Calculated properties

Q: What does PET-OMAD-S (machine-learned potential) give for a neutral Ga interstitial in Mg3Y3Au2Ga [P-62m] (27-atom cell, from the pure elements)?
A: The defect formation enthalpy ΔHf is 1.23 eV.

Task: estimate the PBEsol result for a neutral Ba vacancy in BaAu2O2 [I41/amd] (30-atom cell, from the pure elements).
Answer: defect formation enthalpy ΔHf 5.77 eV

Q: What does optPBE-vdW give for a neutral indium vacancy defect (site 5 of 5) in In5GaAs3Sb3 [P3m1] (36-atom cell, from the pure elements) (remark: doubtful: it includes the strain energy of another functional's geometry)?
A: The defect formation enthalpy ΔHf is 1.23 eV.

Q: What does PBEsol give for a neutral palladium vacancy defect (next to 3 Co and 9 Pd) in Co2Pd3 [R-3m] (35-atom cell, Pd-rich)?
A: The defect formation enthalpy ΔHf is 1.53 eV.

Task: estimate the PET-OMat-S (machine-learned potential) result for a neutral La vacancy in CaLa2In9 [P4/mmm] (24-atom cell, from the pure elements).
Answer: defect formation enthalpy ΔHf 2.57 eV

Task: estimate the r²SCAN+SOC result for a neutral Cd-on-Pb antisite (site 1 of 3) in Pb3CdSSe3 [P1] (32-atom cell, from the pure elements) (remark: doubtful: it includes the strain energy of another functional's geometry).
Answer: defect formation enthalpy ΔHf -0.10 eV

Q: What does HSE06 give for a neutral gallium-on-indium antisite (next to 3 As and 1 P) in In3Ga4PAs6 [P1] (28-atom cell, from the pure elements) (remark: doubtful: it includes the strain energy of another functional's geometry)?
A: The defect formation enthalpy ΔHf is -0.27 eV.

Q: What does PBEsol give for a neutral aluminum vacancy defect (next to 12 Al) in NiAl7 [Fm-3m] (64-atom cell, Al-rich)?
A: The defect formation enthalpy ΔHf is 0.58 eV.

Task: estimate the PBEsol result for a neutral oxygen vacancy defect in a sheet of H3OBr (35-atom cell, from the pure elements).
Answer: defect formation enthalpy ΔHf 4.67 eV

Task: estimate the HSE06 result for a neutral ruthenium-on-gallium antisite in ZrRuPdGa [I-4m2] (32-atom cell, from the pure elements) (remark: doubtful: it includes the strain energy of another functional's geometry).
Answer: defect formation enthalpy ΔHf 1.97 eV

Task: estimate the vdW-DF-cx result for a neutral Ni vacancy (next to 3 As) in La2Ni2AsP [P-6m2] (24-atom cell, from the pure elements) (remark: doubtful: it includes the strain energy of another functional's geometry).
Answer: defect formation enthalpy ΔHf 0.56 eV

Task: estimate the r2SCAN result for a neutral Li interstitial in MgPb6S7 [P-1] (28-atom cell, from the pure elements).
Answer: defect formation enthalpy ΔHf -0.07 eV

Q: What does PET-OMat-S (machine-learned potential) give for a neutral gallium vacancy defect in SrAg3Ga [I4mm] (25-atom cell, from the pure elements)?
A: The defect formation enthalpy ΔHf is 0.36 eV.

Task: estimate the PET-OMAD-S (machine-learned potential) result for a neutral As vacancy (6-fold site) in CaPd6As4 [P-6m2] (33-atom cell, from the pure elements).
Answer: defect formation enthalpy ΔHf 1.48 eV

Task: estimate the PBEsol result for a neutral tantalum vacancy defect (site 1 of 7) in ordered Ta1.75Nb0.25N [P3m1] (48-atom cell, from the pure elements).
Answer: defect formation enthalpy ΔHf 2.80 eV

Q: What does PBEsol give for a neutral Ca-on-Bi antisite in Ca5Si2Bi [Fmmm] (32-atom cell, from the pure elements)?
A: The defect formation enthalpy ΔHf is 4.23 eV.